{"compound": "TaNb2VC3", "space_group": "R3m", "method": "BLYP", "remark": "doubtful: it includes the strain energy of another functional's geometry", "ΔHf [eV atom⁻¹]": -0.60}